Calculated properties

DFT (r2SCAN) gives tetragonal BaMg₂Sn₂ (P4/nmm) a bulk modulus of 41 GPa.
DFT (r2SCAN) predicts that hexagonal Y₂Zn₆Ge₃ (P6̄2m) has a bulk modulus of 89 GPa.
DFT (r2SCAN) predicts that Mg3Al14O24 (Cm) has a bulk modulus of 201 GPa.
DFT (r2SCAN) gives triclinic CaCuP₂O₇ (P1̄) a bulk modulus of 65 GPa.